Compound & Space group & Method & Remark & Result \\
\hline
SrCaPdAu & Amm2 & DFT-r2SCAN & - & unscreened Drude plasma energy 3.99 eV; minimum unscreened plasma energy over polarizations 3.34 eV; position of the lowest plasmon resonance 8.24 eV; Q_LSP (−ε′/ε″) at 633 nm 0.33; solar absorptivity of the opaque material 46 %; daylight transmission at 10 nm thickness 36 % \\
CdPdF4 & I4/mcm & DFT-r2SCAN & - & density-of-states mass of conduction electrons 8.5 m₀; effective conduction band density of states (300 K) 6.2e+20 cm^-3; E_CB2 − E_CB1 0.00 eV; valence-band hole effective mass 11 m₀; hole density-of-states effective mass 15 m₀; N_v at 300 K 1.4e+21 cm^-3 \\
Zr6Co2N & P21/c & DFT-r2SCAN & - & worst-axis resistivity scaling figure of merit ρ_0 × λ 38.0 ×10⁻¹⁶ Ω m² \\
V2H & I41/amd & DFT-r2SCAN & - & V/N 9.5 Å3/atom \\
Sc2FeSn2 & C2/m & DFT-r2SCAN & - & nearest-neighbour Fe–Sn distance 2.54 Å; nearest-neighbour Sc–Fe distance 2.89 Å; nearest-neighbour Sc–Sn distance 2.93 Å \\
Ca2PtAu3Sn4 & P-4m2 & DFT-r2SCAN & - & average atomic basin volume of calcium from Bader analysis 15.7 Å^3; average atomic basin volume of platinum from Bader analysis 26.6 Å^3; average atomic basin volume of gold from Bader analysis 28.7 Å^3; average atomic basin volume of tin from Bader analysis 23.6 Å^3 \\
PbSbO2I & Cmcm & r²SCAN shifted to the HSE06 gap & - & calculated absorption threshold measured from the band-gap energy 0.64 eV; direct absorption onset at α = 10 μm⁻¹ 3.73 eV; absorption coefficient at 589 nm from direct transitions 0.00 per μm; ideal solar conversion efficiency of a 0.5 micron thick PV cell without phonon-assisted absorption 3.0 % \\
ScPtGaGe & Cmc21 & DFT-r2SCAN & - & calculated E_gap with SO coupling 0.00 eV \\
K3Mn2Br3Cl4 & Immm & DFT-HSE06 & - & calculated lowest direct bandgap 5.08 eV \\
Cs2MnF5 & P4/mmm & DFT-HSE06 & - & calculated bandgap 4.16 eV \\
Hf4RhIr3 & I4/mmm & DFT-r2SCAN & metallic, and in good metals electrons carry most of the heat & ratio of bulk modulus to shear modulus 5.00; longitudinal sound velocity 3.81 km s⁻¹; S-wave velocity V_S 1.51 km s⁻¹; v_m 1.71 km s⁻¹; characteristic Debye temperature Θ 197 K; κ_min 0.56 W/m·K \\
RbAcSeS & R3m & r²SCAN+rVV10 & - & nearest-neighbour Ac–S distance 3.01 Å; nearest-neighbour Ac–Se distance 3.12 Å; nearest-neighbour Rb–Se distance 3.44 Å \\
VFe4Al3 & P4/mmm & DFT-r2SCAN & - & C11 262 GPa; C12 45.5 GPa; C13 82.8 GPa; C33 220 GPa; C44 134 GPa; C66 129 GPa \\
RaFe2S4 & I4/m & DFT-r2SCAN & - & nearest-neighbour Fe–S distance 2.22 Å; nearest-neighbour Ra–S distance 3.40 Å \\
Cu3SbTe4 & I-42m & r²SCAN+rVV10 & - & unscreened Drude plasma energy 2.11 eV; minimum unscreened plasma energy over polarizations 1.85 eV; position of the lowest plasmon resonance 15.97 eV; solar absorptivity of the opaque material 62 %; daylight transmission at 10 nm thickness 36 %; width of the photon-energy range with hyperbolic dispersion 0.00 eV \\
Cu3ZrSe4 & P-43m & DFT-r2SCAN & - & imaginary part of the interband dielectric function at 0.5 eV 12; imaginary part of the interband dielectric function at 0.75 eV 4.0; imaginary part of the interband dielectric function at 1 eV 2.6; imaginary part of the interband dielectric function at 1.25 eV 2.6; imaginary part of the interband dielectric function at 1.5 eV 1.3; imaginary part of the interband dielectric function at 2 eV 1.4 \\